DFT results

c-BN, nitrogen-site vacancy, charge state +3
functional: r2SCAN
remark: such values missed their lab check, which had only other elements
B 1s core-electron binding energy shift ΔCEBE referenced to defect-free bulk (initial-state model, mean of 4 atoms at a distance of 1.9 Å from the defect centre): 2.60 eV

cubic BAs, germanium-on-boron substitution, charge state +1
functional: r2SCAN
remark: such values missed their lab check, which had only other elements
B 1s core-electron binding energy shift ΔCEBE referenced to defect-free bulk (initial-state model, mean of 11 atoms at a distance of 3.4 Å from the defect centre): 0.45 eV